Relaxed structures from a DFT study of Sb on Ge's site next to interstitial O in Ge (Fd-3m); at the measured lattice

They can include metastable forms, forms that only their symmetry keeps from distorting, and reference structures, such as a clean host or a free molecule. Many lattices were held, and may come from another functional. Learned potentials proposed many of the starting structures, and made any amorphous part.

A supercell with the defect (215 Ge, 1 O and 1 Sb atoms, charge +1), relaxed in r2SCAN:
217
Lattice="-16.9712 0.0001 0 -0.0001 16.9732 0 0 0 -16.9735" pbc="T T T"
Ge -16.256 0.727 -16.257
Ge -10.592 0.72 -16.258
Ge -4.946 0.71 -16.265
Ge -13.432 3.544 -16.258
Ge -7.773 3.531 -16.259
Ge -2.127 3.54 -16.261
Ge -16.273 6.361 -16.275
Ge -10.604 6.356 -16.265
Ge -4.963 6.367 -16.269
Ge -13.418 9.194 -16.269
Ge -7.791 9.187 -16.267
Ge -10.598 12.029 -16.256
Ge -4.965 12.004 -16.27
Ge -7.781 14.857 -16.268
Ge -2.221 9.124 -16.187
Ge -13.395 14.889 -16.247
Ge -2.104 14.895 -16.234
Ge -16.039 12.17 -16.044
Ge -9.189 4.945 -14.854
Ge -14.849 4.96 -14.851
Ge -3.539 4.959 -14.856
Ge -12.015 7.77 -14.854
Ge -6.372 7.782 -14.854
Ge -6.375 13.43 -14.859
Ge -12.013 2.131 -14.848
Ge -6.359 2.118 -14.849
Ge -0.701 2.138 -14.845
Ge -0.7 7.764 -14.834
Ge -9.194 10.604 -14.847
Ge -3.562 10.627 -14.813
Ge -12.002 13.447 -14.839
Ge -0.703 13.486 -14.791
Ge -14.841 16.284 -14.844
Ge -9.181 16.274 -14.845
Ge -3.532 16.287 -14.832
Ge -14.742 10.59 -14.75
Ge -13.426 0.717 -13.428
Ge -7.768 0.705 -13.428
Ge -2.111 0.716 -13.43
Ge -16.257 3.546 -13.428
Ge -10.602 3.537 -13.432
Ge -4.951 3.537 -13.442
Ge -13.434 6.365 -13.436
Ge -7.784 6.359 -13.441
Ge -2.125 6.354 -13.423
Ge -16.264 9.198 -13.419
Ge -10.612 9.19 -13.436
Ge -4.97 9.189 -13.42
Ge -13.371 12.038 -13.371
Ge -7.785 12.019 -13.431
Ge -2.116 12.025 -13.415
Ge -4.95 14.84 -13.448
Ge -16.247 14.888 -13.397
Ge -10.593 14.859 -13.425
Ge -14.843 2.129 -12.016
Ge -9.19 2.117 -12.024
Ge -3.54 2.114 -12.036
Ge -12.022 4.949 -12.025
Ge -6.373 4.943 -12.032
Ge -0.704 4.947 -12.012
Ge -14.846 7.774 -12.018
Ge -9.201 7.771 -12.032
Ge -3.543 7.773 -12.021
Ge -11.986 10.603 -11.984
Ge -6.377 10.61 -12.012
Ge -0.703 10.61 -12.003
Ge -14.838 13.445 -12.004
Ge -9.184 13.439 -12.01
Ge -3.539 13.445 -12.015
Ge -12.013 16.271 -12.016
Ge -6.358 16.253 -12.027
Ge -0.703 16.289 -12
Ge -16.257 0.718 -10.592
Ge -10.6 0.706 -10.602
Ge -4.95 0.698 -10.617
Ge -13.431 3.538 -10.602
Ge -7.783 3.528 -10.61
Ge -2.123 3.511 -10.628
Ge -16.26 6.362 -10.602
Ge -10.615 6.36 -10.611
Ge -4.963 6.352 -10.617
Ge -13.441 9.194 -10.602
Ge -7.795 9.183 -10.616
Ge -2.128 9.182 -10.606
Ge -16.259 12.028 -10.595
Ge -10.591 12.024 -10.585
Ge -4.956 12.022 -10.604
Ge -7.766 14.846 -10.599
Ge -13.426 14.858 -10.594
Ge -2.122 14.86 -10.603
Ge -12.018 2.119 -9.194
Ge -6.369 2.108 -9.204
Ge -0.699 2.136 -9.193
Ge -9.202 4.942 -9.202
Ge -3.548 4.908 -9.237
Ge -14.845 4.951 -9.192
Ge -12.031 7.773 -9.199
Ge -6.381 7.769 -9.21
Ge -0.709 7.772 -9.197
Ge -14.853 10.606 -9.186
Ge -9.19 10.597 -9.191
Ge -3.545 10.599 -9.201
Ge -12.015 13.439 -9.182
Ge -6.354 13.438 -9.18
Ge -0.708 13.446 -9.194
Ge -14.841 16.274 -9.185
Ge -9.189 16.257 -9.196
Ge -3.532 16.276 -9.194
Ge -13.424 0.705 -7.771
Ge -7.783 0.697 -7.783
Ge -2.118 0.721 -7.788
Ge -16.252 3.535 -7.776
Ge -10.613 3.531 -7.78
Ge -4.961 3.521 -7.793
Ge -2.119 6.292 -7.846
Ge -13.444 6.367 -7.777
Ge -7.791 6.354 -7.788
Ge -16.279 9.197 -7.774
Ge -10.617 9.185 -7.79
Ge -4.968 9.176 -7.802
Ge -13.441 12.024 -7.776
Ge -7.785 12.012 -7.788
Ge -2.129 12.019 -7.795
Ge -10.596 14.845 -7.772
Ge -16.268 14.86 -7.779
Ge -4.941 14.86 -7.771
Ge -3.572 7.663 -6.483
Ge -14.836 2.124 -6.367
Ge -9.201 2.11 -6.372
Ge -3.54 2.122 -6.376
Ge -6.384 4.926 -6.382
Ge -0.707 4.94 -6.376
Ge -12.028 4.951 -6.373
Ge -14.86 7.785 -6.367
Ge -9.205 7.772 -6.379
Ge -12.014 10.614 -6.377
Ge -6.378 10.599 -6.383
Ge -0.738 10.603 -6.368
Ge -14.866 13.433 -6.368
Ge -9.179 13.434 -6.362
Ge -3.518 13.442 -6.369
Ge -12.018 16.254 -6.365
Ge -6.361 16.27 -6.364
Ge -0.702 16.287 -6.373
Ge -2.176 9.063 -5.113
Ge -10.617 0.703 -4.952
Ge -4.956 0.718 -4.953
Ge -13.44 3.546 -4.95
Ge -7.796 3.523 -4.958
Ge -2.126 3.531 -4.961
Ge -4.975 6.332 -4.972
Ge -16.278 6.369 -4.956
Ge -10.616 6.357 -4.957
Ge -13.426 9.193 -4.967
Ge -7.796 9.18 -4.965
Ge -10.606 12.024 -4.955
Ge -4.987 12.05 -4.986
Ge -13.442 14.844 -4.954
Ge -2.123 14.886 -4.96
Ge -16.255 0.719 -4.95
Ge -16.283 12.015 -4.949
Ge -7.777 14.86 -4.947
Ge -3.774 10.312 -3.797
Ge -3.545 4.943 -3.55
Ge -6.449 7.695 -3.562
Ge -0.762 7.779 -3.575
Ge -14.816 10.636 -3.56
Ge -0.604 13.572 -3.57
Ge -12.018 2.134 -3.545
Ge -6.373 2.126 -3.541
Ge -0.701 2.133 -3.542
Ge -9.224 4.921 -3.545
Ge -14.857 4.962 -3.542
Ge -12.021 7.78 -3.543
Ge -9.198 10.601 -3.548
Ge -12.011 13.448 -3.541
Ge -6.376 13.442 -3.526
Ge -14.803 16.31 -3.542
Ge -9.192 16.278 -3.539
Ge -3.534 16.288 -3.535
O -2.434 10.852 -2.732
Ge -16.198 9.136 -2.217
Ge -5.079 9.104 -2.151
Ge -13.412 0.735 -2.117
Ge -7.788 0.72 -2.12
Ge -2.118 0.725 -2.12
Ge -16.261 3.543 -2.124
Ge -10.619 3.524 -2.119
Ge -4.958 3.534 -2.126
Ge -7.827 6.31 -2.123
Ge -13.425 6.355 -2.127
Ge -2.132 6.353 -2.132
Ge -10.606 9.187 -2.126
Ge -13.414 12.028 -2.116
Ge -7.797 12.021 -2.125
Ge -16.199 14.933 -2.104
Ge -10.604 14.865 -2.122
Ge -4.97 14.883 -2.13
Ge -1.924 12.374 -1.945
Ge -3.572 7.771 -0.753
Ge -14.841 2.136 -0.707
Ge -9.189 2.135 -0.705
Ge -3.538 2.132 -0.707
Ge -12.016 4.947 -0.707
Ge -6.371 4.943 -0.71
Ge -0.715 4.948 -0.714
Ge -14.835 7.766 -0.707
Ge -9.198 7.768 -0.714
Ge -12.002 10.613 -0.704
Ge -6.384 10.6 -0.722
Ge -9.196 13.448 -0.709
Ge -14.786 13.492 -0.708
Ge -11.998 16.293 -0.706
Ge -6.375 16.285 -0.706
Ge -0.698 16.296 -0.7
Ge -3.593 13.528 -0.635
Sb -0.557 10.668 -0.543
